Calculated properties

Calculations on an O atom (bonded to 2 In and 1 Ga; 3.41 Å from the defect) at an O vacancy holding one H (charge +1; as H on metal; the missing O was bonded to 3 In; nearest metals In at 2.0 Å, In at 2.2 Å, In at 2.3 Å, Ga at 3.2 Å and Zn at 3.6 Å) in low-density amorphous structure of InGaZnO4 at 4.75 grams per cubic centimetre with LAK on r2SCAN geometries (remark: such values missed their lab check; a learned potential made the glass) yield a ¹⁷O C_Q of 4.99 MHz.